{"formula": "La5Si3", "sg": "I4/mcm", "xc": "DFT-PBE", "crystallographic density Dx [g/cm³]": 5.79, "E_compound − E_competing phases [meV/atom]": -11, "cohesive energy (E_coh) [eV/atom]": 4.96, "electronic DOS g(EF) [per eV per atom]": 1.08, "lab value": "density 5.828 g/cm³ (X-ray)"}
{"formula": "Ca6GaBiO2", "sg": "Fm-3m", "case": "(100) surface", "xc": "DFT-r2SCAN", "surface energy γ [J/m^2]": 0.85}
{"formula": "BiRhLa", "sg": "Pnma, No. 62", "xc": "DFT-PBEsol", "atomic volume [Å^3/atom]": 23.8}
{"formula": "FeMnSr2O6", "sg": "P4/mmm, No. 123", "xc": "DFT-r2SCAN", "max. atomic moment [Bohr magnetons]": 3.12, "net magnetization [T]": 0.00, "abs((N_↑ − N_↓)/(N_↑ + N_↓)) at EF [%]": 0.0, "min(E_non-FM) − EFM [meV per magnetic atom]": -5}